Simulation summary

Calculations on the reaction Ga-O-H* + LaCp3 → Ga-O-La(C5H5)2* + CpH (next cycle's ligand exchange; following O-H* + GaMe3 → O-GaMe2* + CH4 and then O-GaMe2* + H2O → O-GaMe(OH)* + CH4 and then O-GaMe(OH)* + H2O → O-Ga(OH)2* + CH4; the grafted Ga is bonded to one O and one OH of the surface) on α-cristobalite SiO₂(101) surface with 4.9 single silanol groups/nm² (periodic cell with a 1.63 nm² cross section) with rev-vdW-DF2//r2SCAN+rVV10 (remark: r2SCAN+rVV10 missed its lab check on barriers; the reference surface relaxed to a lower form; the starting fragment isn't quite the equation's) yield an activation barrier (from the adsorbed state) of 0.43 eV, a transition-state energy (relative to the separated reactants) of -0.90 eV, a reverse barrier (from the adsorbed products) of 0.62 eV and an overall barrier (largest rise from any state to a later one, desorption included) of 0.80 eV.